Simulation summary

Formula & Space group & Case & Method & Volume [Å³ per atom] \\
\hline
AlIn$_5$P$_6$ & Pm & - & PET-MAD-S 1.6+D3(BJ) (machine-learned potential) & 24.4 \\
Cu$_4$MgSn & P$\bar{6}$m2 & at 10 GPa & PBE & 13.8 \\
AuPdSn$_8$ & C222 & - & r²SCAN & 24.8 \\
ordered ZnSe$_{0.4}$Te$_{0.6}$ & R3m & +1% biaxial strain in the (10-10) plane & SevenNet-0+D3(BJ) (machine-learned potential) & 26.1 \\
Ni$_{15}$Si$_4$V & P4/mmm & - & PBE & 10.8 \\
ordered TlCl$_{0.5}$I$_{0.5}$ & R$\bar{3}$m & - & PBEsol & 36.2 \\
ordered In$_{0.5}$Ga$_{0.5}$Sb & P3m1 & -4.5% uniaxial strain along [0001] & PET-OMAD-S+D3(BJ) (machine-learned potential) & 29.8 \\
AuCuNi$_4$Sn$_2$ & Amm2 & -1% uniaxial strain along [100] & SevenNet-l3i5 (machine-learned potential) & 14.2 \\